| Crystal | Symmetry | Case | Functional | Cell volume per atom [Å3/atom] |
|---|---|---|---|---|
| C₈H₅IN₄ | P1̄, #2 | at 3 GPa | HSE06+D3(BJ) | 10.4 |
| NiK₂H₄ | I4/mmm, #139 | - | PET-MAD-S 1.6 (machine-learned potential) | 16.9 |
| Sn₂InAu₈ | C2/m, #12 | - | hybrid DFT (HSE06) | 19.1 |
| In₂Sr₆O | Fm3̄m, #225 | -0.5% uniaxial strain along [111] | DFT (r2SCAN) | 33.7 |